Q: What does r2SCAN+rVV10 give for C10H16N4O8P2 (space group P-1)?
A: The number of electrons in occupied 2p states per C atom is 2.6, the DOS-weighted average of E − E_VBM over occupied C 2p states is -5.59 eV, the number of electrons in occupied 1s states per H atom is 0.5, the DOS-weighted average of E − E_VBM over occupied H 1s states is -7.51 eV, the number of electrons in occupied 3p states per P atom is 1.1 and the DOS-weighted average of E − E_VBM over occupied P 3p states is -6.51 eV.